First-principles data

At the r2SCAN, from the optical spectrum level, Ga7N6 [P3m1] shows a plasma energy of the free electrons of 2.52 eV. At the r2SCAN, from the optical spectrum level, trigonal ZnAl2Zr7N11 [P31m] (wavelength: 555, thickness: 200) shows a plasma energy of the free electrons of 2.16 eV. At the r2SCAN, from the optical spectrum level, ZrTaC2 [R-3m] shows a plasma energy of the free electrons of 6.23 eV. According to r2SCAN, from the optical spectrum, orthorhombic InGa2SnO6 [Pnnm] has a plasma energy of the free electrons of 1.99 eV.